{"compound": "amorphous In-Ga-Zn oxide (In:Ga:Zn = 4:2:3)", "system": "In atom (neighbours O at 2.15, 2.17, 2.18, 2.20, 2.22 and 2.25 Å; nearest metal Zn at 2.98 Å; 4.58 Å from the defect) at interstitial H (charge 0; as H on metal; nearest metals Zn at 1.8 Å, Ga at 2.6 Å, Zn at 2.8 Å, In at 2.8 Å and In at 3.1 Å)", "method": "LAK on r2SCAN geometries", "remark": "a learned potential made the glass; the structure isn't a minimum in HSE06; the isotropic part lacks core polarization; this form is never the stable one in HSE06", "A_iso(¹¹⁵In) [MHz]": 59.9, "principal value of A(¹¹⁵In) with the smallest magnitude [MHz]": 54.4, "intermediate-magnitude principal value of the ¹¹⁵In hyperfine tensor [MHz]": 55.0, "largest-magnitude eigenvalue of the In-115 hyperfine matrix [MHz]": 70.4}